Calculations on Br8 N1 Os2 (C2/m) with r2SCAN+rVV10 yield an electron density-of-states effective mass of 5.0 m₀, an effective density of states in the conduction band at 300 K of 2.8e+20 cm⁻³, a spacing of the two lowest conduction bands in the spin channel of the CBM of 0.22 eV, an effective mass of a hole (m*_h) of 1.2 m₀, a valence band DOS mass of 5.1 m₀ and a N_V (300 K) of 2.9e+20 cm⁻³.

With r2SCAN meta-GGA, we obtain for Ac1 F2 O4 Tc1 (P1) an electron density-of-states effective mass of 10 m₀, an effective density of states in the conduction band at 300 K of 8.5e+20 cm⁻³, a CB1–CB2 separation of 0.02 eV, an effective mass of a hole (m*_h) of 7.4 m₀, a valence band DOS mass of 13 m₀ and a N_V (300 K) of 1.2e+21 cm⁻³.

Calculations on YMgCrS4 (Imma) with r2SCAN meta-GGA yield an electron density-of-states effective mass of 1.6 m₀, an effective density of states in the conduction band at 300 K of 4.9e+19 cm⁻³, a spacing of the two lowest conduction bands in the spin channel of the CBM of 0.00 eV, an effective mass of a hole (m*_h) of 1.8 m₀, a valence band DOS mass of 2.9 m₀ and a N_V (300 K) of 1.2e+20 cm⁻³.

With r2SCAN+rVV10, we obtain for C13H10ClNO (P-1) an electron density-of-states effective mass of 7.1 m₀, an effective density of states in the conduction band at 300 K of 4.7e+20 cm⁻³, a CB1–CB2 separation of 0.01 eV, an effective mass of a hole (m*_h) of 8.1 m₀, a valence band DOS mass of 9.8 m₀ and a N_V (300 K) of 7.7e+20 cm⁻³.

Calculations on F8 K2 Pa1 Tl1 (I-4m2) with r2SCAN meta-GGA yield an electron density-of-states effective mass of 49 m₀, an effective density of states in the conduction band at 300 K of 8.7e+21 cm⁻³, a CB1–CB2 separation of 0.00 eV, an effective mass of a hole (m*_h) of 4.1 m₀, a valence band DOS mass of 6.7 m₀ and a N_V (300 K) of 4.3e+20 cm⁻³.

With r2SCAN+rVV10, we obtain for ordered W0.25Mo0.75TeSe (P3m1) an electron density-of-states effective mass of 1.9 m₀, an effective density of states in the conduction band at 300 K of 6.7e+19 cm⁻³, a CB1–CB2 separation of 0.00 eV, an effective mass of a hole (m*_h) of 0.90 m₀, a valence band DOS mass of 1.4 m₀ and a N_V (300 K) of 4.2e+19 cm⁻³.

With r2SCAN+rVV10, we obtain for KNa2P (Pmmn) an electron density-of-states effective mass of 0.16 m₀, an effective density of states in the conduction band at 300 K of 1.6e+18 cm⁻³, a CB1–CB2 separation of 0.70 eV, an effective mass of a hole (m*_h) of 1.5 m₀, a valence band DOS mass of 4.7 m₀ and a N_V (300 K) of 2.6e+20 cm⁻³.

Calculations on Mg2 N4 Re1 Sr1 (Pmn21) with r2SCAN meta-GGA yield an electron density-of-states effective mass of 6.1 m₀, an effective density of states in the conduction band at 300 K of 3.8e+20 cm⁻³, a spacing of the two lowest conduction bands in the spin channel of the CBM of 0.00 eV, an effective mass of a hole (m*_h) of 4.3 m₀, a valence band DOS mass of 8.2 m₀ and a N_V (300 K) of 5.9e+20 cm⁻³.

With r2SCAN+U, we obtain for CrCmTeO6 (P-31c) an electron density-of-states effective mass of 0.35 m₀, an effective density of states in the conduction band at 300 K of 5.2e+18 cm⁻³, a spacing of the two lowest conduction bands in the spin channel of the CBM of 0.35 eV, an energy of the opposite-spin conduction band minimum above the CBM of 0.47 eV, an effective mass of a hole (m*_h) of 7.7 m₀ and a valence band DOS mass of 13 m₀.

Calculations on Cl1 Cs1 O2 (Cmcm) with r2SCAN meta-GGA yield an electron density-of-states effective mass of 0.93 m₀, an effective density of states in the conduction band at 300 K of 2.3e+19 cm⁻³, a CB1–CB2 separation of 0.18 eV, an effective mass of a hole (m*_h) of 2.5 m₀, a valence band DOS mass of 2.4 m₀ and a N_V (300 K) of 9.3e+19 cm⁻³.

Calculations on NaSrB5O9 (P21/c) with r2SCAN meta-GGA yield an electron density-of-states effective mass of 0.64 m₀, an effective density of states in the conduction band at 300 K of 1.3e+19 cm⁻³, a CB1–CB2 separation of 0.50 eV, an effective mass of a hole (m*_h) of 14 m₀, a valence band DOS mass of 12 m₀ and a N_V (300 K) of 9.9e+20 cm⁻³.

With r2SCAN+rVV10, we obtain for C13H20O3 (P-1) an electron density-of-states effective mass of 9.0 m₀, an effective density of states in the conduction band at 300 K of 6.7e+20 cm⁻³, a CB1–CB2 separation of 0.03 eV, an effective mass of a hole (m*_h) of 6.5 m₀, a valence band DOS mass of 6.2 m₀ and a N_V (300 K) of 3.9e+20 cm⁻³.

With r2SCAN meta-GGA, we obtain for MgCd2NpO6 (P21/c) an electron density-of-states effective mass of 6.3 m₀, an effective density of states in the conduction band at 300 K of 3.9e+20 cm⁻³, a spacing of the two lowest conduction bands in the spin channel of the CBM of 0.00 eV, an energy of the opposite-spin conduction band minimum above the CBM of 0.05 eV, a valence band DOS mass of 33 m₀ and a N_V (300 K) of 4.8e+21 cm⁻³.

With r2SCAN+rVV10, we obtain for CsDyMgTe3 (Cmcm) an electron density-of-states effective mass of 0.72 m₀, an effective density of states in the conduction band at 300 K of 1.5e+19 cm⁻³, a CB1–CB2 separation of 0.21 eV, an effective mass of a hole (m*_h) of 0.57 m₀, a valence band DOS mass of 0.90 m₀ and a N_V (300 K) of 2.1e+19 cm⁻³.

With r2SCAN+rVV10, we obtain for K3Bi3SnS8 (R-3m) an electron density-of-states effective mass of 0.53 m₀, an effective density of states in the conduction band at 300 K of 9.8e+18 cm⁻³, a CB1–CB2 separation of 0.49 eV, an effective mass of a hole (m*_h) of 2.0 m₀, a valence band DOS mass of 8.4 m₀ and a N_V (300 K) of 6.1e+20 cm⁻³.

Calculations on Ag2 Br7 Rb1 Zn2 (R32) with r2SCAN+rVV10 yield an electron density-of-states effective mass of 0.39 m₀, an effective density of states in the conduction band at 300 K of 6.2e+18 cm⁻³, a CB1–CB2 separation of 0.72 eV, an effective mass of a hole (m*_h) of 1.5 m₀, a valence band DOS mass of 5.0 m₀ and a N_V (300 K) of 2.8e+20 cm⁻³.

Calculations on O8 Se2 Tl1 Y1 (C2/m) with r2SCAN meta-GGA yield an electron density-of-states effective mass of 0.94 m₀, an effective density of states in the conduction band at 300 K of 2.3e+19 cm⁻³, a CB1–CB2 separation of 0.89 eV, an effective mass of a hole (m*_h) of 3.2 m₀, a valence band DOS mass of 4.4 m₀ and a N_V (300 K) of 2.3e+20 cm⁻³.

With r2SCAN meta-GGA, we obtain for BaCu2F8 (I422) an electron density-of-states effective mass of 16 m₀, an effective density of states in the conduction band at 300 K of 1.6e+21 cm⁻³, a CB1–CB2 separation of 0.00 eV, an effective mass of a hole (m*_h) of 13 m₀, a valence band DOS mass of 13 m₀ and a N_V (300 K) of 1.1e+21 cm⁻³.

Calculations on Br3 Cu1 I1 In1 (P1) with r2SCAN+rVV10 yield an electron density-of-states effective mass of 0.40 m₀, an effective density of states in the conduction band at 300 K of 6.2e+18 cm⁻³, a CB1–CB2 separation of 2.26 eV, an effective mass of a hole (m*_h) of 3.7 m₀, a valence band DOS mass of 4.6 m₀ and a N_V (300 K) of 2.5e+20 cm⁻³.

With r2SCAN meta-GGA, we obtain for Mg1 Mn1 S4 Zr1 (Imma) an electron density-of-states effective mass of 0.73 m₀, an effective density of states in the conduction band at 300 K of 1.6e+19 cm⁻³, a spacing of the two lowest conduction bands in the spin channel of the CBM of 0.00 eV, an effective mass of a hole (m*_h) of 1.2 m₀, a valence band DOS mass of 1.5 m₀ and a N_V (300 K) of 4.5e+19 cm⁻³.

With r2SCAN+rVV10, we obtain for C7H7N3O3 (Pmn21) an electron density-of-states effective mass of 12 m₀, an effective density of states in the conduction band at 300 K of 1e+21 cm⁻³, a CB1–CB2 separation of 0.00 eV, an effective mass of a hole (m*_h) of 47 m₀, a valence band DOS mass of 27 m₀ and a N_V (300 K) of 3.6e+21 cm⁻³.

With r2SCAN meta-GGA, we obtain for Sr2MgN2 (Ibam) an electron density-of-states effective mass of 0.47 m₀, an effective density of states in the conduction band at 300 K of 8.2e+18 cm⁻³, a CB1–CB2 separation of 0.95 eV, an effective mass of a hole (m*_h) of 0.75 m₀, a valence band DOS mass of 0.80 m₀ and a N_V (300 K) of 1.8e+19 cm⁻³.

Calculations on Na3 O8 Pd1 Y3 (R-3m) with r2SCAN meta-GGA yield an electron density-of-states effective mass of 2.3 m₀, an effective density of states in the conduction band at 300 K of 8.6e+19 cm⁻³, a CB1–CB2 separation of 0.60 eV, an effective mass of a hole (m*_h) of 3.1 m₀, a valence band DOS mass of 8.2 m₀ and a N_V (300 K) of 5.9e+20 cm⁻³.

Calculations on TlIn5S8 (Cm) with r2SCAN meta-GGA yield an electron density-of-states effective mass of 0.84 m₀, an effective density of states in the conduction band at 300 K of 1.9e+19 cm⁻³, a CB1–CB2 separation of 0.54 eV, an effective mass of a hole (m*_h) of 1.7 m₀, a valence band DOS mass of 3.9 m₀ and a N_V (300 K) of 1.9e+20 cm⁻³.